Computed values

orthorhombic LuNbO4 (Cmc2_1); DFT-PBEsol; shear sound speed (polycrystalline) 2.920 km/s; elastic-constant Debye temperature TD 411.4 K